Calculated properties

At the r²SCAN ΔSCF on r²SCAN+rVV10 geometries level, a surface Mo atom (bonded to 10 Mo, and to O and Mo of the adsorbate; level with the adsorbate-free surface's top heavy atom; one of 3 alike) beside the adsorbed product of the step MoO2Cl* → MoO2* + Cl* (earlier: MoO2Cl2 dissociates at its bond to Cl) on bare Mo(110) (coverage 0.89 per nm²) (remark: its lab check passed, but had no case like this; the product may have lower forms) shows a core-level Mo 3d5/2 binding energy (from the Fermi level, calibrated to one measured line) of 227.85 eV, a core-level Mo 3d5/2 binding-energy shift (relative to the substrate's own line) of -0.05 eV, an initial-state part of the Mo 3d5/2 shift (relative to the substrate's own line) of -0.05 eV and a final-state (screening) part of the Mo 3d5/2 shift (relative to the substrate's own line) of 0.00 eV.